Computed values

At the r2SCAN+rVV10 level, the neutral Ni self-interstitial (Ni_i) in SrNi6P2 (No. 123) (36-atom cell, from the pure elements) (remark: doubtful: it includes the strain energy of another functional's geometry) shows an E_f of 1.40 eV.
At the PBEsol level, a neutral H interstitial in Sr3Si5 (P31m) (24-atom cell, from the pure elements) shows an E_f of -0.03 eV.